(100)-oriented BaBiS2F surface [P4/nmm], 10.3 Å thick layer
functional: r2SCAN meta-GGA
electron affinity: 4.4 eV

La3PAs2 [Immm], (001) surface, 12.9 Å film
functional: HSEsol
remark: doubtful: this k-mesh is coarse for a metal
electron affinity: 3.6 eV

WMo3Se4Te4 [Cm], sheet, 2 layers
functional: r²SCAN+D3(BJ)
remark: doubtful
electron affinity: 4.9 eV

tin germanide SnGe [P6_3mc], (10-10) slab, 11.2 Å layer with hydrogen surface passivation
functional: r2SCAN meta-GGA
electron affinity: 3.8 eV